compound  symmetry  case  theory  remark  transition level above valence band (0/-1) [eV]  transition level below conduction band (0/-1) [eV]
InGaZnO4  P2/m  Zn on Ga's site next to a vacancy of Ga, an ordered alloy  DFT-HSE06  the host may rearrange around Zn_Ga–v_Ga(0); the host may rearrange around Zn_Ga–v_Ga(-1)  1.58  1.40